PBEsol predicts that Cs3H2F [I4/mmm] has a k at 193 nm of 0.733.
PET-OMat-S (machine-learned potential) predicts that SnCu2Sr2Se5 [C2/m] has a frequency of the lowest Γ-point optical mode (negative values denote imaginary frequencies) of 33.48 cm-1.
revTPSS gives PbY6Ge3Si4 [P1] a near-Fermi-level density of states (DOS, window half-width ≈ 0.4 eV) of 0.436 states/eV per atom.
HSE06@PBE predicts that GeSiO4 [P-42_1m] (-0.8% biaxial strain in the (001) plane) has a computed energy band gap of 5.21 eV.
r2SCAN gives HfZr2PtAu2Al3 [Amm2] (-4.5% biaxial strain in the (001) plane) an atomic volume of 17.3 A^3/atom.
PBEsol gives AgNa2LiO2 [I4/mmm] an atomic volume of 14.7 A^3/atom.
r2SCAN+rVV10 gives C2H6Zn [P2_1/c] (remark: doubtful) a harmonic mean of the directional hole effective masses of 2.273 mₑ.
r2SCAN+SOC predicts that Sn4CuPd [P4/mmm] has a heat of formation of -0.12 eV per atom.
TM predicts that CuGa2PS2 [I-4m2] (+3% uniaxial strain along [001]) has an effective mass of electrons of 0.16 mₑ.
PBEsol predicts that Ni2SbPO8 [Imm2] has an atomic volume of 9.4 A^3/atom.
rev-vdW-DF2 gives SiSb4Te7 [P-3m1] (+2.4% biaxial strain in the (0001) plane) an elastic strain energy of 7.629 meV atom⁻¹ and a ⟨σ_∥⟩ (tension positive) of 1.600 GPa.
HSE06 predicts that silicon dioxide [Cc] (+1.5% biaxial strain in the (001) plane) has an effective mass of electrons of 0.58 mₑ. Measurements on SiO2 (amorphous) find an electron mass of 0.5 m_e (film, tunnelling effective mass, thermally grown thin oxide, Fowler-Nordheim tunnelling).